Calculated properties

When the ligand transfer F* + TiBr4 → Br* + TiFBr3, which hands Br to a top Zn atom (originally bonded to 4 F and 1 O) on fluorinated wurtzite ZnO(10-10), with 11.9 F per nm² (1.34 nm² cell) is calculated with HSE06-D3(BJ)//r2SCAN+rVV10 (remark: not checked against measurements; a ligand has nearly transferred in the adsorbed state; the surface is metastable, as it has a lower form), the adsorption energy E_ads prior to reaction, with negative values for exothermic adsorption is -1.78 eV.
We ran rev-vdW-DF2 on the band of the Si-O stretch of O bonded to Hf and Si (mixed with the Hf-O stretch of O bonded to Hf and Si; one mode per cell) at the reacting site before the step O-HfCl3* + H2 → O-HfHCl2* + HCl (earlier: HfCl4 binds at O-H and loses Cl as HCl) on α-cristobalite SiO2(101) slab bearing 4.9 single silanols (≡Si-OH) per square nanometer of surface (1.6 nm² cell) and found that its d_avg of the bonds involved in the stretching mode is 1.631 Å.
We ran PBEsol on HSE06 geometries on a bismuth-on-gallium substitution in monoclinic Ga2O3 (charge +1, spin 1/2, on the Ga site with 6 O at a mean 2.00 Å, about Cs symmetry, nucleus: O with 3 Ga at 1.89 to 2.13 Å and 1 Bi at 2.20 Å, 2.2 Å from the atom with the most spin) (remark: the sign means little, as η is near 1) and found that its ¹⁷O nuclear quadrupole coupling e²Qq/h is -1.77 MHz.
When a Zn atom (bonded to 4 O; to 5 O without the defect; 2.68 Å from the defect) at an O vacancy holding one H (charge +1; as H on metal; the missing O was bonded to 3 In and 1 Zn; nearest metals In at 1.9 Å, In at 2.3 Å, In at 2.3 Å, Zn at 2.7 Å and In at 3.3 Å) in amorphous InZnO_x (In/Zn = 2/1) is calculated with LAK on r2SCAN geometries (remark: such values missed their lab check; a learned potential made the glass), the zinc-67 quadrupolar coupling C_Q is 30.5 MHz.
We ran transition-state theory on r2SCAN+rVV10 on the reaction La-O + NH3 → La-NH2 + H-O of one molecule with one La-O bond in amorphous phase of La2O3 (at one 2.36 Å bond picked as typical, with the attacked La bonded to 6 O, and the leaving O to 4 La at angles of 100°, 120° and 133° to the bond) (remark: not checked against measurements; a learned potential made the glass; other bonds change too; may be several orders of magnitude too high; the search is unsure in glasses with a metal; the attacked bond doesn't fully break; a higher saddle may lie on the way; no tunnelling or back reaction) and found that its lg r at 25 °C (reaction frequency r per bond in s⁻¹, gas uptake equilibrated at 1 bar) is -11.4.
We ran ωB97X-D3(BJ) on the gas-phase abstraction Pt(CH3COCHCOCH3)2 + Cl → Pt(CH3C(O)CHC(CH2)O)(CH3COCHCOCH3) + HCl (acac: acetylacetonate) and found that its activation entropy at 298 K and 1 bar relative to the separated reactants on the doublet surface is -105.7 J/(mol K) and its zero-point energy correction to the activation enthalpy from separated reactants (doublet pathway) is -18.2 kJ mol⁻¹.
We ran DD-r2SCAN on a complex of a silicon-on-arsenic substitution and an arsenic vacancy in cubic GaAs (net spin 0 μB at charge 0 and 1 μB at charge -1) (remark: one charge is never the lowest (negative U)) and found that its offset ΔQ of the potential energy curve minima for charge states 0 and -1 is 5.32 amu^½ Å and its maximum atomic displacement between charge states 0 and -1 is 0.58 Å.
When the gas-phase protolysis Cu(P(CH3)3)(acac) + HCOOH → Cu(P(CH3)3)(HCOO) + Hacac (Hacac: acetylacetone (enol), acac: acetylacetonate) is calculated with ωB97X-D3(BJ), the S(products) − S(reactants) at 298 K and 1 bar is 21.4 J/(mol K) and the zero-point energy correction to the reaction enthalpy is 0.5 kJ mol⁻¹.
We ran rev-vdW-DF2 on SiH2Cl* on Si-terminated C54-TiSi2(111) with 10.3 preadsorbed CH3* per nm² (1.36 nm² cell) (remark: the surface itself rearranges; the layer has a lower arrangement that the search missed; may include a further rebuilding of the surface) and found that its net charge of the adsorbed species by Bader analysis is -0.45 e, its adsorption-induced work function change is 0.33 eV and its maximum harmonic vibrational wavenumber of the adsorbate is 2187 cm-1.
When the reaction Si-O + H2 → Si-H + H-O of one molecule with one Si-O bond in amorphous MgSiO3 (at one 1.56 Å bond picked for a low transition state, with the attacked Si bonded to 4 O, and the leaving O to 1 Si and 1 Mg at an angle of 144° to the bond) is calculated with PBE0-D3(BJ) on r2SCAN+rVV10 geometries (remark: a learned potential made the glass), the calculated Γ-point band gap of the cell before the molecule is introduced is 6.43 eV and the calculated HOMO–LUMO gap of the reactant-complex cell at Γ is 6.56 eV.
When a complex of a fluorine-on-oxygen substitution and a lanthanum-on-hafnium substitution in monoclinic HfO2 (in its lowest form at each charge) is calculated with HSE06 (remark: not checked against measurements), the algebraically smallest eigenvalue of P_ij, the elastic dipole tensor, in the 0 charge state (positive if the crystal expands) is 15.4 eV, the second-largest principal component of the elastic dipole tensor for charge state 0 (positive if the defect expands the lattice) is 21.3 eV and the P_1 in the 0 charge state (elastic dipole principal values ordered P_1 ≥ P_2 ≥ P_3, positive for dilatation of the crystal) is 23.3 eV.
When a Si monovacancy near the interface between Si2N2O and Si(001) (3.5 Å into the Si from interface 2, at a site bonded to 4 Si) is calculated with HSE06 (remark: one site in one model; a nearby site is lower; a lower state of another sort isn't counted; includes a wider rearrangement of the stack; its rebonding leaves an atom further out short of a bond; not converged with the cell's size; this method missed its lab check; includes rebonding), the vertical transition level relative to the Si valence band maximum, q = +1 → 0 is 0.80 eV, the E_rel (q: +1 → 0, after the vertical transition) is 0.33 eV, the vertical transition level relative to the Si valence band maximum, q = 0 → +1 is 0.11 eV, the E_rel (q: 0 → +1, after the vertical transition) is 0.36 eV and the total mass-weighted displacement, +1/0 is 20.9 amu^½ Å.
We ran r2SCAN+rVV10//rev-vdW-DF2 on Si3H8* dissociation to SiH3SiH2SiH2* + H* on the (111) face of Si-terminated CoSi2 carrying 1.3 ⁱPr-amd per nm² (1.49 nm² cell, iPr-amd: N,N'-diisopropylacetamidinate) (remark: not checked against measurements) and found that its reaction energy E_rxn, non-interacting separate adsorbates is -1.37 eV.
We ran ωB97X-D3(BJ) on the Rh(Me-amd)(CO)·H2S reactant complex preceding gas-phase oxidative addition to give RhH(Me-amd)(SH)(CO) (singlet; Me-amd: N,N'-dimethylacetamidinate) and found that its relative entropy at 298 K and 1 bar (vs. separated reactants) is -147.2 J/(mol K) and its sum of Hirshfeld atomic charges Σq over the fragment from reactant 1 is -0.17 e.
When a Zn atom (bonded to 4 O at 1.95 to 2.03 Å) in amorphous In-Zn oxide (In:Zn = 1:3) (defect-free, quenched sample 6) is calculated with HSE06 on r2SCAN geometries (remark: such values missed their lab check; a learned potential made the glass), the zinc-67 quadrupolar coupling C_Q is -21.6 MHz.
We ran LAK with a full core hole on r2SCAN geometries on an O atom (neighbours Zn at 2.11 Å (which has 5 O), Zn at 2.16 Å (4 O), In at 2.17 Å (5 O), In at 2.18 Å (3 O); 2.62 Å from the defect) at an O vacancy (charge 0; the missing O was bonded to 2 In and 1 Zn; nearest metals In at 1.2 Å, In at 2.1 Å, Zn at 2.2 Å, Zn at 3.1 Å and In at 3.4 Å) in amorphous In-Zn oxide (In:Zn = 5:1) (remark: such values missed their lab check; a learned potential made the glass) and found that its O K-edge onset energy relative to that of the same atom in the defect-free cell is -0.22 eV and its O K-edge XANES centroid shift (same atom, with defect minus without) is 0.07 eV.